Simulation summary

Q: What does r2SCAN+rVV10 give for Al(111) with 1/4 ML of substitutional W in the topmost layer (remark: the added element's arrangement is assumed)?
A: The work function φ is 4.23 eV.

Task: estimate the LDA on rescaled PBEsol geometries result for a (20-21)-oriented cobalt surface [No. 194] (unreconstructed stepped surface, (10-11) terraces with closely spaced top two planes, PBEsol minimum-energy edge termination with 8-fold coordinated Co as its least coordinated atom) (remark: not checked against measurements).
Answer: work function φ 5.18 eV
Measurements on Co (phase not stated) find a work function of 5 eV (clean surface in vacuum).

Q: What does LDA on rescaled PBEsol geometries give for the (7 11 9) surface of TiN [Fm-3m] (unreconstructed, vicinal to N-ended (111), lowest-energy edge termination in PBEsol at midway chemical potentials, whose least coordinated atom is N with 3 neighbours, with 1 fewer N atom per period than the crystal and its terraces would have) (remark: not checked against measurements)?
A: The work function φ is 5.96 eV.

Q: What does r²SCAN give for cleavage along a (111) plane doped with Nb at Ir sites in iridium [No. 225] (1 Nb per 4 primitive in-plane unit cells (planar density 3.91 × 10¹⁴ cm⁻²), electrically neutral cell, cleaved between layers initially 2.22 Å apart, Nb on the relaxed fracture surface)?
A: The work function φ (of the face with Nb) is 5.23 eV.

Task: estimate the r²SCAN result for cleavage along a (100) plane doped with Rh at Mo sites in molybdenum [No. 229] (1 Rh per 4 primitive in-plane unit cells (planar density 2.52 × 10¹⁴ cm⁻²), electrically neutral cell, cleaved between layers initially 1.58 Å apart, Rh on the relaxed fracture surface) (remark: r2SCAN probably overstates the clean faces' magnetism).
Answer: work function φ (of the face with Rh) 3.81 eV

Q: What does PBEsol give for the (354) surface of Pt [Fm-3m] (unreconstructed, vicinal to (111)) (remark: not checked against measurements)?
A: The work function φ is 5.67 eV.
Experiment gives Pt (fcc (A1), Fm-3m) a work function of 5.3 eV (thermionic).

Task: estimate the r²SCAN result for cleavage through a sheet of Mn on Cu sites in the (111) plane of Cu [Fm-3m] (6.03 Mn per nm² or 1 per 3 primitive cells of the plane, neutral cell, cut between atomic planes 2.06 Å apart, with Mn on the relaxed surface after cleaving).
Answer: work function φ (of the face with Mn) 4.55 eV